DFT results

| compound | space group | system | theory | remark | result | expt. |
|---|---|---|---|---|---|---|
| Zr3VAu2 | Cm | - | DFT-r2SCAN | - | DOS near EF (about ±0.2 eV) 0.868 states/eV per atom | - |
| Zr3Pd5 | P4/mmm | - | r2SCAN-L | - | DOS near EF (about ±0.2 eV) 0.558 states/eV per atom | - |
| NbPd2 | Immm | at 9 GPa | DFT-r2SCAN | - | DOS near EF (about ±0.2 eV) 0.564 states/eV per atom; average Fermi velocity 6.005 10⁵ m/s | - |
| Zr3NbMg2C2 | P3m1 | - | WC | - | DOS near EF (about ±0.2 eV) 0.888 states/eV per atom | - |
| Na2CuSbS4 | Amm2 | -3% biaxial strain in the (001) plane | DFT-HSE06 | doubtful | DOS near EF (about ±0.2 eV) 0.367 states/eV per atom | - |
| Ni3Te4 | R-3m | - | r2SCAN+rVV10 | - | DOS near EF (about ±0.2 eV) 0.470 states/eV per atom | - |
| AgPtCuAl5 | P4mm | -0.75% uniaxial strain along [001] | DFT-PBEsol | - | DOS near EF (about ±0.2 eV) 0.297 states/eV per atom; energy difference ΔE with respect to the unstrained lattice 0.345 meV/atom; uniaxial stress (+ tensile, − compressive) -0.885 GPa | - |
| Sc4SbTeSeS | P2/m | - | DFT-r2SCAN | - | DOS near EF (about ±0.2 eV) 0.488 states/eV per atom | - |
| rutile tungsten dioxide | - | at 4.5 GPa | DFT-HSE06 | - | DOS near EF (about ±0.2 eV) 0.146 states/eV per atom | - |
| Sn4HgSeTe4 | I4mm | - | DFT (LDA) | - | DOS near EF (about ±0.2 eV) 0.279 states/eV per atom | - |
| W3Mo3Ni2 | P4mm | - | DFT-PBEsol | - | DOS near EF (about ±0.2 eV) 0.806 states/eV per atom; VRH shear modulus G 87.58 GPa; Hill Young's modulus EH 237.8 GPa; C11 326.4 GPa; C12 261.1 GPa; C13 251.1 GPa | - |
| B20 manganese monosilicide | - | - | WC | - | DOS near EF (about ±0.2 eV) 0.668 states/eV per atom; DOS spin polarization near EF -37.85 %; maximum atom-resolved spin moment 0.916 μ_B | ordered moment = 0.4 μB (B20, for Mn, approximate, low-temperature helical phase) |
| GdCoPbSi2 | Aem2 | at 10 GPa | DFT-r2SCAN | - | DOS near EF (about ±0.2 eV) 0.354 states/eV per atom; DOS spin polarization near EF -0.07 %; maximum atom-resolved spin moment 6.785 μ_B | - |
| Co2RhAl4 | R-3m | - | N12 | - | DOS near EF (about ±0.2 eV) 0.603 states/eV per atom | - |
| zirconium nickel tin (ZrNiSn) | Cmcm | - | rev-vdW-DF2 | - | DOS near EF (about ±0.2 eV) 0.791 states/eV per atom | - |
| MgCo2BiO6 | R3 | - | DFT-PBEsol | - | DOS near EF (about ±0.2 eV) 0.405 states/eV per atom | - |
| TiZr2Cu | P4mm | - | PBEsol+SOC | - | DOS near EF (about ±0.2 eV) 0.829 states/eV per atom; average Fermi velocity 2.234 10⁵ m/s | - |
| Au2In2Sb | P-3m1 | -1% biaxial strain in the (0001) plane | DFT (LDA) | doubtful | DOS near EF (about ±0.2 eV) 0.378 states/eV per atom | - |
| CoNiV2Sb4 | P-3m1 | +0.75% biaxial strain in the (0001) plane | DFT-r2SCAN | doubtful: the average over energy may be far from the value at the Fermi level itself, and can even change the other way | DOS near EF (about ±0.2 eV) 0.751 states/eV per atom | - |
| NbWMoSe6 | Cm | -3% biaxial strain in the (010) plane, other dimensions held | HSE06+D3(BJ) | - | DOS near EF (about ±0.2 eV) 0.331 states/eV per atom | - |
| Pt3Te2 | R32 | +0.75% biaxial strain in the (11-20) plane | DFT-PBEsol | - | DOS near EF (about ±0.2 eV) 0.313 states/eV per atom; energy difference ΔE with respect to the unstrained lattice 1.158 meV/atom; mean in-plane normal stress in the tension-positive convention 1.212 GPa | - |
| inverse Heusler Ti2FeGa | F-43m | -1.2% uniaxial strain along [111] | SCAN | - | DOS near EF (about ±0.2 eV) 1.606 states/eV per atom; average Fermi velocity 1.536 10⁵ m/s | - |
| HfTiCu | P4/nmm | +1.5% biaxial strain in the (110) plane | OFR2 | - | DOS near EF (about ±0.2 eV) 0.547 states/eV per atom | - |
| NbMo2Se2Te4 | P3m1 | - | DFT-PBEsol | - | DOS near EF (about ±0.2 eV) 0.480 states/eV per atom | - |
| PbHgS2 | P4/mmm | on the lattice of PbCdS2 | DFT (LDA) | - | DOS near EF (about ±0.2 eV) 0.225 states/eV per atom; average Fermi velocity 7.571 10⁵ m/s | - |
| Ba2RhPdSn4 | Amm2 | -1.5% biaxial strain in the (100) plane | DFT-r2SCAN | doubtful: the k-mesh, or the interpolation on it, may be too coarse | DOS near EF (about ±0.2 eV) 0.429 states/eV per atom | - |
| VTaSiC3 | P3m1 | +1% uniaxial strain along [1-100], other dimensions held | v2-sregTM | - | DOS near EF (about ±0.2 eV) 0.468 states/eV per atom | - |
| Zr4InBi | Cmmm | - | WC | - | DOS near EF (about ±0.2 eV) 0.814 states/eV per atom | - |
| ZrSnSe4 | - | two-dimensional (2D) nanosheet, -1% biaxial strain in its plane | DFT-PBEsol | - | DOS near EF (about ±0.2 eV) 0.202 states/eV per atom; energy difference ΔE with respect to the unstrained lattice 2.027 meV/atom; average in-plane stress σ2D (+ tensile, − compressive) -0.761 N/m | - |
| Fe5Al3 | Cmmm | - | DFT-HSE06 | doubtful: the cells may be in different spin or electronic states, so their differences needn't come from the stated change | DOS near EF (about ±0.2 eV) 0.296 states/eV per atom; DOS spin polarization near EF -20.02 %; maximum atom-resolved spin moment 2.916 μ_B | - |
| CaMg2Ge2 | I4/mmm | on the lattice of BaMg2Ge2 | DFT-r2SCAN | - | DOS near EF (about ±0.2 eV) 0.262 states/eV per atom | - |
| SnPd2Te3Se3 | P3m1 | - | WC | - | DOS near EF (about ±0.2 eV) 0.479 states/eV per atom | - |